First-principles data

When Sb_Se in Ba2Se2Te (I4/mmm, #139) (in the growth that favours it most) is calculated with r2SCAN+rVV10 with HSE06 band edges (remark: further charges may be stable), the defect formation energy of the +3 charge state for EF at the valence band edge is 1.72 eV, the defect formation energy of the +2 charge state for EF at the valence band edge is 2.00 eV, the defect formation energy of the +1 charge state for EF at the valence band edge is 2.19 eV, the defect formation energy of the 0 charge state for EF at the valence band edge is 2.75 eV and the defect formation energy of the -1 charge state for EF at the valence band edge is 3.68 eV.
When the (20-1) surface of N6Zn (C2, #5) (terminated by half a plane of N, with N beneath, from the bulk band edges) is calculated with r²SCAN, the electron affinity χ is 2.76 eV.
We ran r²SCAN on the (101) surface of paramontroseite O2V (O-terminated, with VO beneath) and found that its half the trace of the surface stress tensor (tensile positive) is -1.9 N/m.
When Al_Mg in CMgN2 (R-3m, #166) (in the growth that favours it most) is calculated with r2SCAN with HSE06 band edges, the defect formation energy with EF halfway between the VBM and CBM is 2.17 eV.
When the (010) surface of C6CoK2N6Na (P2_1/c, #14) (N-terminated, with CN and C beneath) is calculated with r²SCAN, the outward relaxation of surface N atoms relative to the slab center is -0.12 Å.
We ran HSE06 on the (110) surface of InN4PZn2 (Pmn2_1, #31) (In-terminated, with N beneath, from the bulk band edges) and found that its electron affinity χ is 2.52 eV.
We ran r²SCAN on Ca on Zr's site next to Sc on Zr's site in monoclinic ZrO2 (P21/c) and found that its energy of the lowest-lying structure found with net charge -3 and pair distance 4.56 Å, referenced to the closest pair is -0.06 eV.
We ran r2SCAN+rVV10 on the (001) surface of C7H14AgF3O3S4Si (P2_1, #4) (H-terminated, with half a plane of H, H, C and 2 H beneath) and found that its surface energy γ is 0.07 J/m^2.
We ran DD-RSH-CAM on V_N in Mo2N7Sr5 (P-1, #2) (site 2i at 0.47 0.35 0.42) (remark: further charges may be stable) and found that its (+/0) level relative to the valence band maximum is 2.10 eV and its (+/0) level's depth below the conduction band minimum is 0.56 eV.
We ran r²SCAN on the (10-11) surface of AlSiSr (P-6m2, #187) (Si-terminated, with Sr beneath) and found that its WF is 3.61 eV.
We ran r2SCAN with HSE06 band edges on V_O in α-O5TiY2 (site 4c at 0.27 0.25 0.38, in the growth that favours it most) (remark: further charges may be stable) and found that its defect formation energy of the +2 charge state for EF at the valence band edge is -6.54 eV, its defect formation energy of the +1 charge state for EF at the valence band edge is -2.95 eV and its defect formation energy of the 0 charge state for EF at the valence band edge is 0.91 eV.
When V_Y (q = 0) in Mg24Y5 (I-43m, #217) (site 8c at 0.19 0.19 0.19, Y-rich) is calculated with r²SCAN, the formation energy before geometry optimization is 1.91 eV.
We ran r2SCAN with HSE06 band edges on Zn vacancy in MgZnSeS (R3m) (in the growth that favours it most) (remark: further charges may be stable) and found that its defect formation energy of the +3 charge state for EF at the valence band edge is 1.86 eV, its defect formation energy of the +2 charge state for EF at the valence band edge is 1.50 eV, its defect formation energy of the 0 charge state for EF at the valence band edge is 2.62 eV, its defect formation energy of the -1 charge state for EF at the valence band edge is 3.05 eV and its defect formation energy of the -2 charge state for EF at the valence band edge is 4.59 eV.
When S vacancy in CaAl4S7 (Pmn21) (site 4b at 0.12 0.31 0.31) is calculated with HSE06 (remark: further charges may be stable), the (2+/0) level relative to the valence band maximum is 1.64 eV, the (2+/0) level's depth below the conduction band minimum is 2.88 eV, the (0/2-) level relative to the valence band maximum is 3.98 eV and the (0/2-) level's depth below the conduction band minimum is 0.54 eV.
When the (100) surface of K3Zn2F7 (I4/mmm) (ending in K3Zn2F7 over K3Zn2F7) is calculated with r²SCAN, the filled surface-state level above Ev is 0.17 eV, the offset of the empty surface band minimum below the bulk CBM is 0.12 eV and the half the trace of the surface stress tensor (tensile positive) is 0.8 N/m.
We ran r2SCAN+rVV10 on the (010) surface of Ag2S3Te (Cmc2_1, #36) (S-terminated, with Te and Ag2S2 beneath) and found that its surface energy γ is 0.24 J/m^2.